Calculated properties

Crystal; Symmetry; Case; Theory; Remark; Result
W2TiMoSe8; Pmm2; pressurized to 1 GPa; GFN1-xTB (tight binding); -; atomic volume 18.6 A^3/atom
Pt6PbSb; P4/mmm; -1.5% [110] uniaxial strain; PBEsol; doubtful; density of electronic states g(E) within roughly 0.2 eV on either side of the Fermi level 0.589 states/eV per atom
Pt3CuAl4; R3; -; MACE-MPA-0 (machine-learned potential); -; elastic stiffness c44 58.78 GPa
ScBiAl2O6; R3; +3% biaxial strain in (0001), no Poisson relaxation; r2SCAN; -; m_e* 0.65 m₀